First-principles data

## Al3Cu2Ir2Ru3 [P-1, no. 2], neutral V(Ru) center (14-fold site), 30-atom cell, chemical potentials of the pure elements
PET-OMat-S (machine-learned potential) results
defect formation energy: 1.01 eV

## Al3As2GaN2 [Pm, no. 6], Zn(Al) center (site 1 of 3), 1 in every 12 substituted
MACE-MPA-0 (machine-learned potential) results
substitution energy: 1.19 eV

## rock-salt AsIn [Fm-3m, no. 225], Nb(In) center, 1 in every 16 substituted
r2SCAN results
density of states within about 0.4 eV of the Fermi level: 0.437 states/eV per atom

## F6KPt [R-3, no. 148], (11-20)-oriented surface, film thickness 11.2 Å
r2SCAN results
theoretical band gap: 0.00 eV